According to r2SCAN meta-GGA, a (100) film of CuBiO3 (about 10 Å thick (on the ordered crystal's own axes), with P for the outermost Bi) (remark: doubtful: the cell isn't fully relaxed) has an ionization potential (IP) of 6.69 eV.
At the HSE06 hybrid DFT level, the (001) surface of SbVO4 [P21/c, No. 14] (10.3 Å thick) (remark: not the ground state) shows an ionization potential (IP) of 5.56 eV.
According to rVV10, a sheet of WTe2 [P-6m2] (2 layers) has an ionization potential (IP) of 4.83 eV.
At the HISS level, the (010) surface of OsBiSe [P21/c, No. 14] (16.0 Å thick) shows an ionization potential (IP) of 4.82 eV.
At the HSE06 hybrid DFT level, the (100) surface of KNaNbOF5 [P4/nmm, No. 129] (11.9 Å thick) shows an ionization potential (IP) of 9.31 eV.
According to r2SCAN meta-GGA, the (110) surface of YScIn2N4 [P4mm, No. 99] (11.7 Å thick) has an ionization potential (IP) of 3.96 eV.
According to r2SCAN meta-GGA, the (11-20) surface of GaAlBi2 [R3m, No. 160] (11.2 Å thick) has an ionization potential (IP) of 4.34 eV.
According to DFT (PBEsol), the (11-20) surface of CdGaAsS [R3m] (8.1 Å film) has an ionization potential (IP) of 5.51 eV.
At the DFT (PBEsol) level, the (10-10) surface of CsNiI3 [P63/mmc] (13.7 Å film) (remark: not the ground state) shows an ionization potential (IP) of 4.20 eV.
According to r2SCAN meta-GGA, the (001) surface of CoVO4 [C2/m, No. 12] (17.8 Å thick) has an ionization potential (IP) of 6.22 eV.
According to r2SCAN meta-GGA, the (10-10) surface of Pb2Sn2SeTe3 [R-3m, No. 166] (6.4 Å thick) has an ionization potential (IP) of 4.58 eV.
At the r2SCAN meta-GGA level, the (010) surface of Zn2SeTe [Cm, No. 8] (8.3 Å thick) shows an ionization potential (IP) of 5.69 eV.
According to BEEF-vdW, a two-dimensional crystal of CuC4N2H4Cl2 [C2/m, No. 12] (2-layer) has an ionization potential (IP) of 5.90 eV.
At the DFT (PBEsol) level, the (001) surface of Y2SnTe4 [C2/m, No. 12] (13.5 Å thick) shows an ionization potential (IP) of 4.93 eV.
At the HSE06 hybrid DFT level, the (100) surface of CaMgP [I4/mmm, No. 139] (4.1 Å thick) shows an ionization potential (IP) of 3.16 eV.
According to HISS, the (001) surface of Li2O [P42/mnm, No. 136] (4.6 Å thick) has an ionization potential (IP) of 6.18 eV.